Simulation summary

* LaSbO4 [I41/a]: r2SCAN volume 14.3 Å³ per atom
* RbCuFeTe2 [I-4m2, no. 119]: r2SCAN (remark: not the ground state; doubtful: the run may have ended in a false, metastable or unconverged electronic or spin state) density 5.514 g/cm³, mean distance to the nearest neighbour 2.873 Å, lattice constant a 4.237 Å, lattice constant c 15.43 Å, mean distance from the Fe site to its 8 nearest neighbours 2.825 Å
* Cu2Ag3Sn [Cmmm]: HSE06 density of states within about 0.2 eV of the Fermi level 0.256 states/eV per atom
* GeO2 [C2/m]: evGW0@PBEsol calculated smallest direct gap 4.750 eV [experimental value: GeO2 (rutile, P42/mnm): band gap 4.68 eV]
* Mg3S2Se [Cm, no. 8]: PET-OMAD-S+D3(BJ) (machine-learned potential) energy of formation -1.38 eV per atom
* Zr3N4 [Pnma]: MACE-MPA-0 (machine-learned potential) bulk modulus 184 GPa [experimental value: Zr3N4 (cubic (c-Zr3N4), I-43d): bulk modulus 219 GPa]
* GaCoF6 [R-3, no. 148]: PET-OMat-S (machine-learned potential) lowest optical phonon at the zone centre (negative if imaginary) 114.4 cm⁻¹
* Sn2GeCdSe4 [Pm]: r²SCAN0 calculated band gap 0.23 eV